Calculated properties

Q: What does r²SCAN+rVV10 give for CsZr12Ge12Sb8Te4 in I4/mmm, no. 139?
A: The enthalpy of formation is -0.78 eV atom⁻¹.

Q: What does DFT-r2SCAN give for Ca3NiP2 in Pnma?
A: The elastic shear modulus is 37 GPa and the Young's modulus is 92 GPa.